## ordered W0.25Mo0.75 [P4/mmm, #123]
PET-MAD-S 1.6 (machine-learned potential) results
average volume per atom: 16 Å3/atom